Calculated properties

Formula, Case, Functional, Remark, "Solute binding energy relative to a substitutional site in bulk TiN, negative if bound [eV]"
Si substituting for Ti at the Σ3 (112)[1-10] symmetric tilt grain boundary in rock-salt TiN, "solute on the Ti site 1.2 Å away from the interface plane, boundary area of 0.88 nm² per solute atom", DFT (r2SCAN), not checked against measurements, -1.03